second saddle point on the path by which water cleaves the Si–Ge bond of the SiGe model compound Si(GeH₃)(OH)₂-GeH₃ in aqueous solution, 1 further explicit water, in pure water, direct path with no adduct; at this point: H transfer by B3LYP-D4/C-PCM → Si-Ge bond distance (bond to the leaving group) 4.319 Å, imaginary frequency magnitude 263 cm-1
Mg diffusion along the Σ11 (113)[1-10] symmetric tilt grain boundary in fcc Al by RPBE (remark: the same calculation in r2SCAN missed its lab check) → E(substitutional Mg) − E(most stable Mg state there) 0.00 eV, ΔE(Mg_Al–V_Al) vs. the lowest-energy Mg configuration there 0.43 eV
borosilicate glass (BSG) with 4 B atoms per 15 Si atoms (Si₃₀B₈O₇₂ cell), one H2O molecule, at one cell's bottleneck, in a ring of 6 Si, 2 B and 8 O atoms, centred 2.18 Å from the nearest atom of the undisturbed glass, closest contact H to O 1.62 Å by transition-state theory on r2SCAN+rVV10 (remark: not checked against measurements; the glass is a bond-switching model; may hold only below about 10^5 Pa; uncertain by an order of magnitude or more; a real film may be far more permeable) → log₁₀[P/(mol m⁻¹ s⁻¹ Pa⁻¹)] (that cell, dilute gas, 25 °C) -23.4
Rh(CO)₄ adsorbed on Rh(111) already carrying 6.0 CO adsorbates per square nanometre, A = 1.01 nm² by rev-vdW-DF2 (remark: a ligand is bound by another atom than usual; the layer rearranges into a higher form than its reference, and a lower one may exist) → q_ads (Bader) -0.30 e, ΔΦ (after minus before adsorption) -0.35 eV, largest harmonic frequency of the adsorbed species 2063 cm-1
lattice diffusion of O in fcc Au by DFT-PBEsol (remark: the same calculation in r2SCAN missed its lab check) → E(substitutional O) − E(most stable O state there) 0.00 eV, ΔE(O_i) relative to the most stable O state there 0.03 eV
La on Zr's site in amorphous Ni50Zr50, mean over sites by DFT-r2SCAN (remark: a learned potential made the glass) → Bader partial charge of lanthanum 0.80 e, volume of the Bader basin of La 21.1 Å³, μ(La) 0 μB, nearest-neighbour distance from La 2.63 Å
thermal ALD of TiN on N/Ti-terminated TiN(100) from Ti(CH3)2Cp2, then H2, then NH3, doses: 10 Pa for 2 s then 100 Pa for 10 s then 100 Pa for 10 s, with 5 s purges by a mean-field microkinetic model on optB88-vdW//rev-vdW-DF2 (worse than guessing on published processes) (remark: this model missed its lab check; the model lacks some of a nitride's states, so a lack of growth may be false; the model has no sink for the precursor's carbon, so any that stays limits growth; no sign that the precursor is stable) → maximum ALD window temperature in a 50–400 °C scan 325 °C
ZrCl₄ on the (0001) face of β-Si₃N₄ with surface densities of 6.0 nm⁻² Cl and 6.0 nm⁻² NH, associative (non-dissociative) adsorption at 0.67 nm⁻² by HSE06-D3//r2SCAN+rVV10 (remark: not checked against measurements) → E_slab+ads − E_slab − E_ads,free -0.46 eV
first transition state in the aqueous cleavage of the Si-N bond of SiF2-NH in the ring SiF2NH(SiH2NH) (a cluster model of silicon nitride) by F⁻, 3 further explicit waters, etchant at 1 mol/L, associative path; at this point: Si-F forms by B3LYP-D4/C-PCM → Si-N bond distance (bond to the leaving group) 1.705 Å, imaginary frequency magnitude 39 cm-1, bond-forming Si–F distance 3.011 Å, attack angle relative to the bond to the leaving group 164 °
amorphous SiO2 with 1.4 free OH per nm², one impact of a neutral 25 eV Xe atom, incident along the normal, on a line that passes 0.34 Å from O 0.6 Å below the top and 1.46 Å from Si 1.2 Å below the top, slab at 0 K, at the moment of the greatest force on the projectile by PBEsol on r2SCAN geometries (remark: not checked against measurements; one trajectory, not a mean; a learned potential made the glass) → system potential energy measured from that of the unperturbed target and the free projectile 4.68 eV
m-HfO₂(1̄11) fluorinated to 18.3 F per nm², reaction Hf* + 4 F* + 3 Hacac(g) → Hf vacancy + HfF(acac)3(g) + 3 HF(g) at a top Hf atom (originally bonded to 6 F; already out on the surface, 6.3 Å from its lattice site), on a reconstructed surface, cell area 1.31 nm² by ωB97M-V//r2SCAN+rVV10 (remark: r2SCAN+rVV10 missed its lab check on which materials etch; the surface has many rebuilt forms, and lower ones may exist; the surface is metastable, as it has a lower form) → net reaction energy per atom removed 2.03 eV
clean (110) surface of Ta, reaction WCl4* → WCl3* + Cl* (further dissociation; following WCl5 → WCl4* + Cl*; the grafted W is bonded to four Ta of the surface), surface supercell of 1.23 nm² by r2SCAN+rVV10 (remark: not checked against measurements; other bonds change too; the starting surface has a lower form) → energy barrier of the reverse step 1.68 eV
SiH₂Cl₂ adsorbate on the NiSi(111) slab with mixed Ni–Si termination and a pre-existing Ni adlayer of 7.8 atoms/nm², A = 1.16 nm² by rev-vdW-DF2 (remark: a pose with a barely broken bond is lower; an adsorbed state may be short-lived; it may split as it lands) → q_ads (Bader) -0.13 e, ΔΦ (after minus before adsorption) 0.23 eV, largest harmonic frequency of the adsorbed species 1716 cm-1
one oxygen atom introduced into the amorphous Ni₅₀Zr₅₀ structure, averaged over supercells, no ZPE correction by RPBE on rescaled r2SCAN geometries (remark: not checked against measurements; a site's energy may be too low, if the glass itself settled; a most stable site has a host atom moved to another place, and a lower one may have been missed; for H in metallic glasses such barriers are mostly above the measured ones; a learned potential made the glass) → Ea for diffusion 1.58 eV
RuF₅ on Si-precovered (14.4 Si/nm²) Ru/Si-terminated CsCl-type RuSi(110), A = 0.97 nm² by optB88-vdW//rev-vdW-DF2 (remark: the same calculation in rev-vdW-DF2 missed its lab check on clean surfaces; an adsorbed state may be short-lived; it may split as it lands) → chemisorption or physisorption energy (negative if bound) -5.56 eV
cubic Y₂O₃, native O interstitial adjacent to Ge replacing Y, charge +2, spin 1/2, on the Y site with 6 O at a mean 2.28 Å, about C1 symmetry, nucleus: O with 4 Y at 2.23 to 2.34 Å, 2.73 Å from the atom with the most spin by PBEsol on HSE06 geometries → ¹⁷O isotropic hyperfine coupling constant -6.22 MHz, ¹⁷O anisotropic HFCC A_aniso (A∥ = A_iso + 2A_aniso) -14.5 MHz, eQV_zz/h at the ¹⁷O nucleus 0.98 MHz, spin density integrated over the atom's Voronoi cell 0.093 electrons
freestanding (010)-oriented ZrO₂ thin film 2 cation layers thick, cut from the ferroelectric orthorhombic Pca2_1 phase, polar axis ∥ c, double-sided H₂O adsorption at 2 per 27 Å² per face by r2SCAN+rVV10 (remark: this method missed its lab check; the bare film is only metastable) → reaction energy per H₂O taken up by the bare film (negative if exothermic) -1.716 eV
bilayer of WSiGeN4 (N-Si-N-W-N-Ge-N from the bottom) on WSiGeN4 (N-Ge-N-W-N-Si-N from the bottom) in AbBcBbA BcCaCcB stacking, site order: bottom to top, uppercase = anion by HSE06 on r2SCAN+rVV10 geometries (remark: not checked against measurements) → V_top − V_bottom (mean electrostatic potential at each layer's atoms) 148.8 mV
cubic BAs (F-43m), interstitial H, net spin 0 μB at charge +1 and 1 μB at charge 0 by DD-r2SCAN (remark: such values missed their lab check) → full width at half maximum of the emission band at 0 K for electron capture at charge +1 0.23 eV, PL FWHM (0 K, hole capture, initial charge 0) 0.16 eV
MoP (P6̄m2), O diffusing interstitially, rate-limiting transition state for 3D diffusion, O with 1 P and 1 Mo neighbors by DFT-r2SCAN → vibrational quantum of O for the lower of two modes orthogonal to the reaction coordinate (rigid host) 51 meV, vibrational quantum of O for the higher of two modes orthogonal to the reaction coordinate (rigid host) 93 meV
Si₄O₅N₂ with an amorphous structure, reaction Si-N + HBr → Si-Br + H-N of one molecule with one Si-N bond, one site chosen for a low-lying TS, d(Si–N) = 1.62 Å, ∠Si–N–Si = 142°, 4 N on the attacked Si, 2 Si on the leaving N by r2SCAN+rVV10 (remark: barely checked against measurements; a learned potential made the glass; probably about 0.2 eV too low, to judge by coupled cluster on molecules; the highest of 2 saddles; the attacked bond doesn't fully break) → E(TS) − E(free molecule) − E(empty glass) -0.22 eV, ETS − E(lowest state of the molecule beside the bond) 0.22 eV
wurtzite BeO, F replacing O, net magnetization 0 μB (q = -1), 1 μB (q = -2) by HISS (remark: one charge is never the lowest (negative U); such values missed their lab check) → reorganisation energy λ for q = -1, starting at the q = -2 equilibrium geometry 2.03 eV, Huang–Rhys factor for lattice relaxation after the charge-state change -2 → -1, evaluated in charge state -1 27, effective phonon energy ħΩ in charge state -1, along the -1/-2 configuration coordinate 68 meV, reorganisation energy λ for q = -2, starting at the q = -1 equilibrium geometry 1.75 eV, Huang–Rhys factor for lattice relaxation after the charge-state change -1 → -2, evaluated in charge state -2 24, effective phonon energy ħΩ in charge state -2, along the -1/-2 configuration coordinate 64 meV
SiC (P6₃mc), Si-site Mg at the Si-core Frank partial dislocation of vacancy character, 4H polytype, b = 1/4[0001], ξ along ⟨11-20⟩, faulted (0001) plane, lowest-energy core among those searched, 12.3 Å line length per defect by DFT-r2SCAN (remark: not checked against measurements) → (+1/0) transition level above the bulk valence band maximum for the defect at the dislocation core 0.62 eV, (0/-1) transition level above the bulk valence band maximum for the defect at the dislocation core 1.32 eV, (+1/0) transition level above the bulk valence band maximum for the defect in bulk material 0.06 eV, (0/-1) transition level above the bulk valence band maximum for the defect in bulk material 0.43 eV, (-1/-2) transition level above the bulk valence band maximum for the defect in bulk material 0.89 eV
a free-standing (001) film of 6 cation layers cut from monoclinic (P21/c) Hf0.5Zr0.5O2, Hf and Zr in alternate planes, 2×1 cell, bare, doped with 1 Sr for Hf and 1 O vacancy per 53 Å² cell, dopants in the second cation layer at the face with the lower vacuum level before doping by LDA on r2SCAN+rVV10 geometries (remark: the same calculation in r2SCAN+rVV10 missed its lab check; includes a lasting rearrangement of the host) → dopant segregation energy referenced to the mid-film site, negative when segregation is favored -0.758 eV per Sr
one Sn adatom at the triangular-microfaceted B step of the Pd(111) surface by DFT-PBEsol (remark: the same calculation in r2SCAN+rVV10 missed its lab check on metal adatoms; the program warned about an electronic state) → Ead at the lower side of the step edge (isolated-atom reference, negative = stable) -6.058 eV
wurtzite AlN alloyed with Be and Ti at 16.7% and 16.7% of the cation sites, respectively, zero stress, single Al₃₂Be₈Ti₈N₄₈ SQS, homogeneous polarization switching via the nonpolar h-BN-like phase by HSE06 on r2SCAN+rVV10 geometries → theoretical band gap (at the transition state) 1.4 eV
gas-phase ligand-exchange reaction SnCl₂ + SiH₂I₂ → SnClI + SiH₂ClI by transition-state theory with Eckart tunneling on ωB97M-V//ωB97X-D3(BJ) (remark: not checked against measurements) → high-pressure-limit log₁₀(reaction efficiency per collision) at 100 °C -11.2, high-pressure-limit log₁₀(reaction efficiency per collision) at 200 °C -10.0, high-pressure-limit log₁₀(reaction efficiency per collision) at 300 °C -9.3, high-pressure-limit log₁₀(reaction efficiency per collision) at 400 °C -8.8
B-Ta₂O₅ (C2/c), Pd replacing Ta by DD-RSH-CAM (remark: less sure for a partly filled d or f shell; a charge may not be stable; an unsure finite-size correction) → ε(5-/4-) − Ev 5.42 eV, Ec − ε(5-/4-) 0.23 eV
SiO₂ on the (0001) and (000-1) surfaces of 4H-SiC, O atom (bonded to 2 Si at 1.62 to 1.65 Å with an angle of 122°; 2.3 Å from the defect's centre; 3.0 Å into the amorphous SiO2 from the interface at the Si face (0001) of 4H-SiC) at a Si dangling bond (backed by three O) with added Cl (charge 0; 5.0 Å into the amorphous SiO2 from the interface at the Si face (0001) of 4H-SiC) in a stack by HSE06 ΔSCF (remark: atoms' shifts narrowly missed their lab check; one small model of the interface) → ΔBE (O 1s, same atom, with defect minus without) 0.23 eV
clean In0.25Ga0.75N(10-10), reaction Ga(CH3)3(g) → Ga(CH3)2* + CH3* (dissociative adsorption; Ga(CH3)2 goes to the N atom and CH3 to the Ga atom) at two bonded surface atoms (bare Ga and bare N), 1.39 nm² cell by HSE06-D3(BJ)//r2SCAN+rVV10 (remark: r2SCAN+rVV10 missed its lab check on barriers; a barrierless path may exist; one random arrangement of the alloy; the saddle may be that of another motion) → activation barrier from the adsorbed state 0.03 eV, apparent barrier referenced to separated reactants -1.90 eV, energy barrier of the reverse step 0.78 eV
Al₃Cu₂ (P3̄m1), suspended (112̄0)-oriented film, 1.43 nm in thickness,, thickness of 7 atomic planes by DFT-r2SCAN (remark: not checked against measurements) → per-atom excess energy E_exc vs. bulk (0 K) 0.136 eV atom⁻¹, energy relative to bulk, normalised to the nominal surface area (T = 0 K) 1.08 J m-2
aqueous Sc(OH)₂(H₂O)-OSc(OH)₂(H₂O) + HF reaction (Sc–O cleavage, Sc₂O₃ cluster model), 3 additional explicit water molecules, 1 M etchant, pathway in which the metal first binds the incoming group by ωB97M-V/C-PCM//B3LYP-D4 (remark: this method missed its lab check; the change with temperature is unreliable; the metal has fewer neighbors than in many solids, so may react far more easily than its film; the metal may hold too few waters; ωB97M-V's barriers on metals are below measured ones; forms with a further bridge, which can be much lower, were left out) → log₁₀(k_TST/s⁻¹) per bond (80 °C, [etchant] = 1 M) 7.0